Calculated properties

r²SCAN run on amorphous In-Ga oxide (In:Ga = 3:1), O atom (bonded to 2 In and 1 Ga; 2.78 Å from the defect) at interstitial H (charge -1; as a hydroxyl; nearest metals In at 2.6 Å, In at 2.6 Å, In at 3.2 Å, Ga at 3.2 Å and In at 3.3 Å) (remark: such values missed their lab check; a learned potential made the glass; it may ionize in a larger cell; metals trap two of the electrons, and in HSE06 such forms are almost never as stable as charge +1) finished: quadrupole coupling C_Q of ¹⁷O = 5.80 MHz, field-gradient asymmetry η = 0.40
HSE06 on r2SCAN geometries run on amorphous In-Ga-Zn oxide (In:Ga:Zn = 2:1:1), O atom (bonded to 1 In, 1 Ga and 2 Zn; to 1 In, 1 Ga and 1 Zn without the defect; 3.23 Å from the defect) at an O vacancy holding one H (charge -1; as H on metal; the missing O was bonded to 1 In, 1 Ga and 1 Zn; nearest metals Zn at 1.9 Å, In at 2.2 Å, Ga at 2.4 Å, Ga at 3.0 Å and Ga at 3.4 Å) (remark: such values missed their lab check; a learned potential made the glass; metals trap two of the electrons, and in HSE06 such forms are almost never as stable as charge +1; includes a lasting rearrangement of the glass) finished: quadrupole coupling C_Q of ¹⁷O = 4.03 MHz
r²SCAN run on a-InGaZnO₄ obtained at a quenching rate of 270 K ps⁻¹, O atom (bonded to 1 In and 2 Ga; to 2 In and 1 Ga without the defect; 2.70 Å from the defect) at interstitial H (charge -1; as a hydroxyl; nearest metals Zn at 2.4 Å, Ga at 2.4 Å, Ga at 2.8 Å, Ga at 3.4 Å and Ga at 3.6 Å) (remark: such values missed their lab check; a learned potential made the glass; metals trap two of the electrons, and in HSE06 such forms are almost never as stable as charge +1; includes a lasting rearrangement of the glass) finished: quadrupole coupling C_Q of ¹⁷O = 5.34 MHz, field-gradient asymmetry η = 0.20
r²SCAN run on amorphous phase of In-Ga-Zn-O with 2:1:2 cation stoichiometry, O atom (bonded to 3 In at 2.07 to 2.13 Å), sample 4, generated by quenching, no defect introduced (remark: such values missed their lab check; a learned potential made the glass; the sign means little, as η is near 1) finished: quadrupole coupling C_Q of ¹⁷O = -4.95 MHz, field-gradient asymmetry η = 0.99
r²SCAN run on amorphous phase of In-Ga-Zn-O with 1:1:2 cation stoichiometry, O atom (bonded to 1 In, 1 Ga and 1 Zn; 3.56 Å from the defect) at interstitial H (charge -1; as a hydroxyl; nearest metals In at 2.5 Å, In at 2.6 Å, Zn at 2.6 Å, Zn at 2.8 Å and In at 2.9 Å) (remark: such values missed their lab check; a learned potential made the glass; metals trap two of the electrons, and in HSE06 such forms are almost never as stable as charge +1) finished: quadrupole coupling C_Q of ¹⁷O = 4.75 MHz, field-gradient asymmetry η = 0.60
r²SCAN run on amorphous phase of In-Ga-Zn-O with 3:1:2 cation stoichiometry, O atom (bonded to 1 In and 2 Ga at 1.84 to 2.18 Å), sample 3, generated by quenching, no defect introduced (remark: such values missed their lab check; a learned potential made the glass) finished: quadrupole coupling C_Q of ¹⁷O = 5.01 MHz, field-gradient asymmetry η = 0.62
LAK on r2SCAN geometries run on amorphous Ga-Zn-O with Ga:Zn = 1:1, O atom (bonded to 3 Ga; to 4 Ga without the defect; 3.62 Å from the defect) at interstitial H (charge -1; as a hydroxyl; nearest metals Ga at 2.3 Å, Zn at 2.5 Å, Zn at 2.8 Å, Zn at 2.9 Å and Zn at 3.0 Å) (remark: such values missed their lab check; a learned potential made the glass; metals trap two of the electrons, and in HSE06 such forms are almost never as stable as charge +1; includes a lasting rearrangement of the glass) finished: quadrupole coupling C_Q of ¹⁷O = 3.69 MHz
LAK on r2SCAN geometries run on amorphous Ga-Zn-O with Ga:Zn = 2:1, O atom (bonded to 3 Ga at 1.84 to 1.88 Å), sample 2, generated by quenching, no defect introduced (remark: such values missed their lab check; a learned potential made the glass) finished: quadrupole coupling C_Q of ¹⁷O = 5.43 MHz
LAK on r2SCAN geometries run on non-crystalline Ga₂O₃, O atom (bonded to 3 Ga; 2.54 Å from the defect) at an O vacancy holding one H (charge -1; as H on metal; the missing O was bonded to 3 Ga; nearest metals Ga at 1.3 Å, Ga at 1.8 Å, Ga at 2.5 Å, Ga at 3.0 Å and Ga at 3.1 Å) (remark: such values missed their lab check; a learned potential made the glass; metals trap two of the electrons, and in HSE06 such forms are almost never as stable as charge +1) finished: quadrupole coupling C_Q of ¹⁷O = 6.21 MHz
HSE06 on r2SCAN geometries run on amorphous phase of In-Ga-Zn-O with 1:3:6 cation stoichiometry, O atom (bonded to 1 In and 3 Zn at 1.94 to 2.13 Å), sample 3, generated by quenching, no defect introduced (remark: such values missed their lab check; a learned potential made the glass) finished: quadrupole coupling C_Q of ¹⁷O = -3.48 MHz
LAK on r2SCAN geometries run on amorphous In-Ga-Zn oxide (In:Ga:Zn = 10:1:1), O atom (bonded to 3 In; 3.13 Å from the defect) at an O vacancy (charge 0; the missing O was bonded to 3 In; nearest metals In at 1.9 Å, In at 2.0 Å, In at 2.3 Å, In at 3.5 Å and In at 3.8 Å) (remark: such values missed their lab check; a learned potential made the glass; it may ionize in a larger cell) finished: quadrupole coupling C_Q of ¹⁷O = 5.04 MHz
LAK on r2SCAN geometries run on amorphous In-Ga-O with In:Ga = 1:1, O atom (bonded to 3 In; 3.35 Å from the defect) at interstitial H (charge +1; as a hydroxyl; nearest metals In at 2.7 Å, In at 2.7 Å, In at 2.9 Å, Ga at 2.9 Å and In at 3.0 Å) (remark: such values missed their lab check; a learned potential made the glass) finished: quadrupole coupling C_Q of ¹⁷O = 4.29 MHz
r²SCAN run on amorphous In-Ga-Zn oxide (In:Ga:Zn = 1:3:2), O atom (bonded to 3 Ga; 2.88 Å from the defect) at interstitial H (charge -1; as H on metal; nearest metals Zn at 1.7 Å, Zn at 1.7 Å, Ga at 2.8 Å, Ga at 3.0 Å and Ga at 3.4 Å) (remark: such values missed their lab check; a learned potential made the glass; usually not the lowest form at this charge) finished: quadrupole coupling C_Q of ¹⁷O = 6.23 MHz, field-gradient asymmetry η = 0.12
LAK on r2SCAN geometries run on amorphous phase of In-Ga-Zn-O with 5:1:3 cation stoichiometry, O atom (bonded to 3 In and 1 Zn at 2.05 to 2.48 Å), sample 4, generated by quenching, no defect introduced (remark: such values missed their lab check; a learned potential made the glass) finished: quadrupole coupling C_Q of ¹⁷O = 2.22 MHz
LAK on r2SCAN geometries run on amorphous In-Ga-Zn oxide (In:Ga:Zn = 1:2:1), O atom (bonded to 1 In and 2 Ga; 1.82 Å from the defect) at interstitial H (charge -1; as a hydroxyl; nearest metals Ga at 2.5 Å, Ga at 2.6 Å, Zn at 2.6 Å, In at 2.8 Å and Ga at 2.8 Å) (remark: such values missed their lab check; a learned potential made the glass; it may ionize in a larger cell; metals trap two of the electrons, and in HSE06 such forms are almost never as stable as charge +1) finished: quadrupole coupling C_Q of ¹⁷O = 3.79 MHz
r²SCAN run on amorphous phase of In-Ga-Zn-O with 5:1:6 cation stoichiometry, O atom (bonded to 1 In, 1 Ga and 2 Zn at 1.84 to 2.21 Å), sample 2, generated by quenching, no defect introduced (remark: such values missed their lab check; a learned potential made the glass) finished: quadrupole coupling C_Q of ¹⁷O = -2.88 MHz, field-gradient asymmetry η = 0.62